First-principles data

Zn diffusion along the Σ9 (221)[1-10] symmetric tilt grain boundary in fcc Rh by r2SCAN (remark: this method missed its lab check) → ΔE_seg (reference: most stable solute site in bulk Rh, negative = segregation favored) -0.10 eV
P diffusion along the coincidence interface of Rh(111) with N-terminated TiN(111), matched at 16:13 surface cells, rotated by 13.9°, TiN strained by -0.4% and -0.4% by RPBE (remark: the same calculation in r2SCAN missed its lab check; an idealized interface) → ΔE_seg (reference: most stable solute site in bulk Rh, negative = segregation favored) -1.11 eV
B diffusion along the Rh(111)/N-terminated WC-type TaN(0001) coincidence interface, periodic interface cell with 16:13 surface cells, 13.9° between the lattices, TaN strain 1.5% × 1.5% by PBEsol (remark: the same calculation in r2SCAN missed its lab check; an idealized interface) → ΔE_seg (reference: most stable solute site in bulk Rh, negative = segregation favored) -0.27 eV